DFT results

Crystal & Space group & Case & Method & Density of states within about 0.4 eV of the Fermi level [states/eV per atom] \\
\hline
In₈Mg₄Ba & C2/m, No. 12 & point defect Hᵢ[0], 26-atom host supercell & MS1 & 0.373 \\